DFT results

r2SCAN meta-GGA gives an In atom (bonded to 6 O at 2.07 to 2.39 Å) (the higher in coupling of 2 such) in amorphous InZnO_x (In/Zn = 5/1) (pristine, quenched model 3) (remark: such values missed their lab check, which had only other elements; a learned potential made the glass; the sign means little, as η is near 1) a quadrupole coupling C_Q of ¹¹⁵In of -93 MHz and a field-gradient asymmetry η of 0.92.

r2SCAN meta-GGA predicts that an In atom (bonded to 4 O and 1 H; to 5 O without the defect; 1.93 Å from the defect) at an O vacancy holding two H (charge +2; as one H on metal and a hydroxyl; the missing O was bonded to 2 In and 1 Ga; nearest metals Ga at 1.8 Å, In at 2.0 Å, In at 2.3 Å, In at 3.2 Å and In at 3.5 Å) in non-crystalline In–Ga–Zn oxide with [In]:[Ga]:[Zn] = 10:1:1 (remark: such values missed their lab check, which had only other elements; a learned potential made the glass) has a quadrupole coupling C_Q of ¹¹⁵In of 206 MHz and a field-gradient asymmetry η of 0.83.

HSE06 on r2SCAN geometries predicts that an In atom (bonded to 5 O; 3.24 Å from the defect) at an O vacancy (charge +2; the missing O was bonded to 1 In, 1 Ga and 1 Zn; nearest metals In at 2.1 Å, Ga at 2.1 Å, Zn at 2.4 Å, In at 3.2 Å and Ga at 3.3 Å) in amorphous In-Ga-Zn oxide (In:Ga:Zn = 3:1:1) (remark: such values missed their lab check, which had only other elements; a learned potential made the glass) has a quadrupole coupling C_Q of ¹¹⁵In of -152 MHz.

LAK on r2SCAN geometries predicts that an In atom (bonded to 5 O; 2.53 Å from the defect) at interstitial H (charge +1; as a hydroxyl; nearest metals In at 2.5 Å, In at 2.6 Å, Ga at 2.9 Å, In at 3.2 Å and In at 3.5 Å) in amorphous InGaZnO4 of low density (5.53 g/cm³) (remark: such values missed their lab check, which had only other elements; a learned potential made the glass) has a quadrupole coupling C_Q of ¹¹⁵In of 331 MHz.

r2SCAN meta-GGA gives an In atom (bonded to 5 O; 3.22 Å from the defect) at interstitial H (charge +1; as a hydroxyl; nearest metals Ga at 2.4 Å, In at 2.6 Å, Ga at 2.7 Å, In at 2.7 Å and Ga at 2.8 Å) in amorphous InGaO_x (In/Ga = 2/1) (remark: such values missed their lab check, which had only other elements; a learned potential made the glass) a quadrupole coupling C_Q of ¹¹⁵In of 341 MHz and a field-gradient asymmetry η of 0.32.

LAK on r2SCAN geometries predicts that an In atom (with a share of the trapped electrons; neighbours O at 2.05, 2.18 and 2.24 Å; nearest metal In at 2.69 Å; 2.12 Å from the defect) at an O vacancy holding one H (charge -1; as H on metal; the missing O was bonded to 4 In; nearest metals In at 1.8 Å, In at 2.1 Å, In at 2.5 Å, In at 2.5 Å and Ga at 3.4 Å) in amorphous In-Ga-Zn oxide (In:Ga:Zn = 4:1:1) (remark: such values missed their lab check, which had only other elements; a learned potential made the glass; it may ionize in a larger cell; metals trap two of the electrons, and in HSE06 such forms are almost never as stable as charge +1) has a quadrupole coupling C_Q of ¹¹⁵In of -415 MHz and a field-gradient asymmetry η of 0.34.

r2SCAN meta-GGA gives an In atom (bonded to 6 O at 2.18 to 2.39 Å) in amorphous In-Ga oxide (In:Ga = 3:1) (defect-free, quenched sample 5) (remark: such values missed their lab check, which had only other elements; a learned potential made the glass) a quadrupole coupling C_Q of ¹¹⁵In of 178 MHz and a field-gradient asymmetry η of 0.63.

LAK on r2SCAN geometries predicts that an In atom (bonded to 5 O; to 6 O without the defect; 3.81 Å from the defect) at an O vacancy holding one H (charge +1; as H on metal; the missing O was bonded to 2 In and 2 Zn; nearest metals Zn at 1.8 Å, Zn at 2.0 Å, In at 2.1 Å, In at 3.0 Å and In at 3.7 Å) in amorphous InZnO_x (In/Zn = 2/1) (remark: such values missed their lab check, which had only other elements; a learned potential made the glass; includes a lasting rearrangement of the glass) has a quadrupole coupling C_Q of ¹¹⁵In of -199 MHz.